| Crystal | System | Theory | Remark | Result |
|---|---|---|---|---|
| CoCp(CO) adsorbed on Co/Si-terminated CoSi2(110) | - | RPBE//rev-vdW-DF2 | the same calculation in rev-vdW-DF2 missed its lab check | formation energy (against Co(s), CH4(g), H2O(g) and H2(g)) 7.38 eV |
| Ir(MeCp) adsorbed on Ir(111) | - | r2SCAN+rVV10//rev-vdW-DF2 | the same calculation in rev-vdW-DF2 missed its lab check | formation energy (against Ir(s), CH4(g) and H2(g)) 5.79 eV |
| RuH* on mixed Ru/Si-terminated RuSi(110) (CsCl structure) | - | RPBE//rev-vdW-DF2 | the same calculation in rev-vdW-DF2 missed its lab check | formation energy (against Ru(s) and H2(g)) 1.31 eV |
| Rh(C₂H₄)Cl₂ adsorbate on Rh(111) | - | optB88-vdW//rev-vdW-DF2 | the same calculation in rev-vdW-DF2 missed its lab check | formation energy (against Rh(s), CH4(g), HCl(g) and H2(g)) -0.28 eV |
| cyclo[CCCHCHCH] adsorbed on Mo/Si-terminated tetragonal MoSi2(110) | - | optB88-vdW//rev-vdW-DF2 | the same calculation in rev-vdW-DF2 missed its lab check | formation energy (against CH4(g) and H2(g)) 4.77 eV |
| MoO₂(C₂H₅)Br adsorbate on Mo(110) | - | r2SCAN+rVV10//rev-vdW-DF2 | the same calculation in rev-vdW-DF2 missed its lab check | formation energy (against Mo(s), HBr(g), CH4(g), H2O(g) and H2(g)) -3.58 eV |
| oxygen interstitial (O_i) in low-density amorphous InGaZnO₄, density 4.75 g/cc | at a site where it rests at charge 0 as a peroxide ion, with O bonded to Ga at 1.84 Å, and O bonded to Zn at 1.90 Å, In at 2.18 Å, Fermi level at the conduction band minimum, against ½O2 | DD-PBE0 | a learned potential made the glass; not checked against measurements, and a related check on crystals missed; one site in one model | formation energy (charge 0) 0.66 eV; formation energy (charge -2) -2.38 eV |
| oxygen vacancy near the a-HfO₂/a-InGaZn₄O₇ interface | a-InGaZn₄O₇ side, 0.9 Å from interface 2, local coordination 1 Hf + 1 In + 2 Zn, Fermi level at the valence band maximum of a-InGaZn₄O₇, O₂ molecule reference | HISS | one site in one model; a nearby site is lower; a lower state of another sort isn't counted; not converged with the cell's size; a lower structure may be missing; not checked against measurements | formation energy (charge +2) -0.35 eV |